Computed values

When Bi on Ge's site next to C on Ge's site in diamond-cubic Ge (Fd-3m) (at the measured lattice, charge 0, spin 1/2, about C3v symmetry, nucleus: Ge with 4 Ge at 2.43 to 2.45 Å, 6.61 Å from the atom with the most spin, mean of 3 alike) is calculated with DD-PBE0 on HSE06 geometries (remark: the isotropic part lacks core polarization), the isotropic ⁷³Ge hyperfine constant is -6.35 MHz and the ⁷³Ge dipolar hyperfine constant T (A∥ = a_iso + 2T) is -0.53 MHz.